First-principles data

compound & space group & case & expt. & functional & remark & result \\
\hline
Ge6Si5C & Pm, #6 & neutral vacant Si site (site 1 of 5), cell size N_atoms = 72 & - & GFN1-xTB (tight binding) & doubtful: a label or description may not fit the structure that was computed & density of states within about 0.4 eV of the Fermi level 0.204 states/eV per atom \\
Hf2ZrSiC4 & P3m1, #156 & (11-20) slab, 3.5-Å-thick slab & - & r2SCAN & - & calculated smallest direct gap 1.225 eV \\
Nb & Cccm, #66 & (001) slab, 4.8-Å-thick slab & - & HSE06 & - & density of states within about 0.2 eV of the Fermi level 1.055 states/eV per atom \\
TiAg8 & I4/mmm & - & - & PBEsol+DMFT & - & largest lasting moment of a d shell in the paramagnet 1.207 μB; largest instantaneous moment of a d shell 1.954 μB; mass enhancement of the quasiparticles 1.775 \\
L12 VPd3 & - & - & - & r2SCAN & - & density of states within about 0.4 eV of the Fermi level 0.937 states/eV per atom; spin polarisation near the Fermi level 52.95 %; largest spin moment on one atom 1.786 μB \\
HfW2C2 & R-3m, #166 & neutral W self-interstitial, cell size N_atoms = 35 & - & r2SCAN & - & density of states within about 0.4 eV of the Fermi level 0.410 states/eV per atom \\
Ni2SeS3 & P-3m1 & sheet, 2 layers & - & r2SCAN+D3(BJ) & - & mean distance to the nearest neighbour 2.262 Å; height between the outermost atoms 7.593 Å; mean spacing of the layers 4.843 Å \\
Ba2NH & R3m, #160 & O dopant on a N site, sublattice concentration 1/7 & - & HSE06 & doubtful & net spin moment of the cell 0.250 μB; largest spin moment on one atom 0.004 μB \\
Au3Cu8 & C2/m, #12 & neutral vacant Cu site (site 3 of 4), Au-rich case, periodic cell with 33 atoms & - & PET-OMAD-S (machine-learned potential) & - & formation energy 0.8 eV \\
CaPt4Si2 & P4_2/mnm, #136 & neutral vacant Pt site, cell size N_atoms = 28 & - & OFR2 & - & density of states within about 0.4 eV of the Fermi level 0.400 states/eV per atom \\
Mg6Pt2Ag & P-3m1 & (10-11) surface, 3.6 Å film & - & SevenNet-0 (machine-learned potential) & - & surface energy 0.8 J/m2 \\
FePt3Ni4 & Immm, #71 & - & - & EAM (force field) & - & bulk modulus 202 GPa \\
Ti4PdS8 & F-43m & neutral Ti vacancy, 52-atom cell, from the pure elements & - & r2SCAN & - & formation energy 5.6 eV \\
CoNi5 & Cmmm, #65 & (100) slab, 10.4-Å-thick slab & - & HSE06 & doubtful: the run may have ended in a false, metastable or unconverged electronic or spin state & work function 4.2 eV \\
CdI2 & P-3m1, #164 & Se dopant on an I site (site 2 of 5), sublattice concentration 1/30 & - & HSE06+D3(BJ) & doubtful: it includes the strain energy of another functional's geometry & substitution energy 2.1 eV \\
Nb6Mo5Ge & Immm, #71 & (001) slab, 20.3-Å-thick slab & - & r2SCAN & - & calculated band gap 0.0 eV \\
K3Au3As2 & R-3m & - & - & HSE06 & - & formation energy -0.5 eV/atom \\
gamma2-Mn5Al8 & - & - & formation enthalpy -40.8 kcal/mol (298 K) & SevenNet-l3i5 (machine-learned potential) & - & formation energy -0.2 eV/atom \\
Sr5CaSeTe5 & Cm, #8 & - & - & PET-MAD-S 1.6+D3(BJ) (machine-learned potential) & - & shear modulus (Hill average) 24.03 GPa; Young's modulus (Hill average) 59.69 GPa; highest zone-centre vibration of the computed cell 177.2 cm⁻¹; energy of mixing from Sr6SeTe5 and Ca6SeTe5 in the C2/m structure 6.315 meV/atom; Poisson's ratio (Hill average) 0.242; longitudinal speed of sound in a polycrystal 3.855 km/s \\
YInSe3 & P2_1/m, #11 & (100) slab, 20.9-Å-thick slab & - & PBEsol & - & ionization potential 5.5 eV \\
RbMg4Sb3 & R-3m, #166 & neutral vacant Sb site (4-fold site), 32-atom host supercell, chemical potentials taken from the elemental phases & - & optB88-vdW & doubtful: it includes the strain energy of another functional's geometry & formation energy 2.8 eV \\
ZrAuGa & F-43m & (110) surface, 8.8 Å film & - & r2SCAN & - & mean distance to the nearest neighbour 2.652 Å; distance between the film's outermost nuclei 6.677 Å; shortest distance between two atoms 2.609 Å \\
Al3GaSb3As & R3m, #160 & neutral vacant Ga site, cell size N_atoms = 32 & - & PBEsol & doubtful: the moment doesn't fit the electron count, so bands are partly filled on this k-mesh & net spin moment of the cell 1.488 μB; largest spin moment on one atom 0.100 μB \\
RuPt & R-3m & (11-20) surface, 8.1 Å film & - & LDA & - & work function 5.4 eV \\
WSTe & R3m, #160 & 2D sheet, 2-layer & - & PBEsol+D3(BJ)+SOC & - & cleavage energy 1.1 J/m2 \\
MgBeSe2 & P3m1, #156 & (11-20) slab, 5.8-Å-thick slab & - & PBE0@PBE & - & calculated band gap 4.5 eV \\
PtCuAl3 & P3m1, #156 & - & - & EAM (force field) & doubtful: it relaxed to a cell whose proportions differ from the given one's by over 8%; without LO-TO splitting & highest zone-center phonon 332 cm-1 \\
Hf4RhAu & P4/mmm, #123 & Y dopant on a Hf site (13-fold site), sublattice concentration 1/16 & - & optPBE-vdW & - & substitution energy 0.7 eV \\
Mo3N2 & R-3m, #166 & (10-11) slab, 7.3-Å-thick slab & - & HSE12s & - & work function 4.6 eV \\
KNa2BO3 & Pmmn, #59 & Sr dopant on a Na site, sublattice concentration 1/8 & - & r2SCAN & - & substitution energy 0.8 eV \\
BaCu4P2 & C2/m, #12 & (110) slab, 7.6-Å-thick slab & - & HSEsol+SOC & - & calculated band gap 0.0 eV \\
TaCo5 & Cmmm, #65 & - & - & PBEsol+DMFT & - & largest lasting moment of a d shell in the paramagnet 0.557 μB; largest instantaneous moment of a d shell 1.540 μB; mass enhancement of the quasiparticles 1.820 \\